With r²SCAN+U, we obtain for rhombohedral MnCrTi(PO4)3 (No. 161) a hole effective mass in the ab plane of 5.4 m_e and a hole effective mass along [001] of 7.7 m_e.